non-crystalline In–Ga–Zn oxide with [In]:[Ga]:[Zn] = 2:1:1, O atom (bonded to 2 In, 1 Ga and 1 Zn; 3.06 Å from the defect) at interstitial H (charge -1; as H on metal; nearest metals Zn at 1.5 Å, Ga at 2.1 Å, In at 2.6 Å, In at 3.2 Å and Ga at 3.5 Å) | r2SCAN (remark: not checked against measurements; a learned potential made the glass; usually not the lowest form at this charge; without the cell's charged background, about 0.2 eV higher per unit of positive charge; with the core hole its sign may differ) | initial-state O 1s binding-energy shift (relative to its element's mean in the defect-free film): 0.02 eV | initial-state O 1s binding-energy shift (relative to the same atom without the defect): 0.13 eV
4H-SiC (space group No. 186), W on the Si site (W_Si), 4H polytype, charge -1, spin 3/2, on the hexagonal site of Si, about C3v symmetry, nucleus: C with 4 Si at 1.88 to 1.91 Å, 4.74 Å from the atom with the most spin, mean of 3 alike | r2SCAN on HSE06 geometries | net spin on the atom (in its Voronoi cell): 0.022 electrons
thermal ALD of Rh on Rh(111) from Rh(MeCp)(chd), then (CH3)3CNH2, doses: 10 Pa for 2 s then 100 Pa for 10 s, with 5 s purges, chd: 1,3-cyclohexadiene | a mean-field microkinetic model on rev-vdW-DF2 (worse than guessing on published processes) (remark: this model missed its lab check; the model has no sink for the precursor's carbon, so any that stays limits growth; no growth of Rh, with solid C favoured; that may be false, as this functional puts deposition too far uphill) | net Rh growth per cycle (100 °C): 0.00 atoms/nm² | net Rh growth per cycle (200 °C): 0.00 atoms/nm² | net Rh growth per cycle (300 °C): 0.00 atoms/nm² | net Rh growth per cycle (400 °C): 0.00 atoms/nm²
interstitial N at the coincidence interface of Si-terminated CoSi2(111) with two sheets of graphene, solute coverage of one atom per 1.10 nm², surface unit cells matched 3:7, relative rotation 10.9°, 0.1% and 0.1% strain on graphene | rev-vdW-DF2 (remark: the same calculation in r2SCAN missed its lab check; an idealized interface, with no sites tried inside the graphene) | Rice-Wang change in the work of separation per solute atom (negative if embrittling) (solute on the CoSi2 fracture surface): 0.01 eV
reaction WCl2(OH)(g) + e⁻ → WCl(OH)⁺(g) + Cl(g) + 2e⁻ | CCSD(T)//ωB97X-D3(BJ) (remark: not checked against measurements) | thermochemical threshold energy at 0 K: 11.69 eV
clean GaAs(110) surface after uptake of 13.3 Cl atoms/nm², removal of one surface atom as GaCl3(g), 1.35 nm² surface cell | r2SCAN+rVV10 (remark: not checked against measurements; a rebuilt layer, which a real surface needn't reach; an upper bound) | removal energy (at the easiest site found, with any ligands taken from the surface): 1.10 eV
AlRu (space group No. 221), Ta on the Ru site (Ta_Ru) | PBEsol (remark: not checked against measurements) | formation energy relative to that of Ta's most stable site (extreme Ru-rich limit, where a native defect costs no energy): 3.26 eV | formation energy relative to that of Ta's most stable site (extreme Al-rich limit, where a native defect costs no energy): 0.99 eV | formation energy relative to that of Ta's most stable site (chemical potentials midway between their two extremes): 2.12 eV
CpH adsorbed on Si-terminated HfSi(210) (axes b < c < a) | r2SCAN+rVV10//rev-vdW-DF2 (remark: the same calculation in rev-vdW-DF2 missed its lab check) | adsorption energy (negative if bound): -1.24 eV | formation energy (against CH4(g) and H2(g)): 5.52 eV
InGaZnO4 in a low-density amorphous state at 5.24 g/cm³, H atom (of a hydroxyl; nearest O at 0.968 and 2.41 Å; its O has Ga at 1.96 Å (which has 5 O), Zn at 1.98 Å (4 O)) at interstitial H (charge -1; as a hydroxyl; nearest metals Ga at 2.4 Å, Zn at 2.5 Å, Ga at 3.1 Å, Ga at 3.6 Å and Zn at 3.6 Å) | r2SCAN (remark: such values missed their lab check, which had only other elements; a learned potential made the glass; it may ionize in a larger cell; metals trap two of the electrons, and in HSE06 such forms are almost never as stable as charge +1; includes a lasting rearrangement of the glass) | quadrupole coupling C_Q of ²H: 0.292 MHz | field-gradient asymmetry η: 0.06
Si, Al–N complex (Al_Si–N_Si), charge -1, spin 1/2, about Cs symmetry, nucleus: Si with 4 Si at 2.35 to 2.36 Å, 3.75 Å from the atom with the most spin, mean of 2 alike | DD-PBE0 on HSE06 geometries (remark: the isotropic part lacks core polarization) | isotropic ²⁹Si hyperfine coupling a: -33.5 MHz | axial ²⁹Si hyperfine coupling b (A∥ = a + 2b): -3.84 MHz
the gas-phase dissociative ionization e⁻ + GaCl2(dmae) → GaCl2 + dmae⁺ (rearranged) + 2 e⁻, dmae: 2-dimethylaminoethoxo | r2SCAN-D4//ωB97X-D3(BJ) (remark: not checked against measurements) | thermochemical threshold energy at 0 K: 9.60 eV
TiN(100) (clean surface), reaction MoOCl4 → MoOCl3* + Cl* at a full inhibitor layer of ethanol (bound by EtOH → C2H5O* + ½ H2; 6.7 per nm²), 1.78 nm² supercell | r2SCAN+rVV10 (remark: not checked against measurements; a product has no bond to the surface, and might desorb) | reaction energy (from the separated reactants to the adsorbed products): -1.70 eV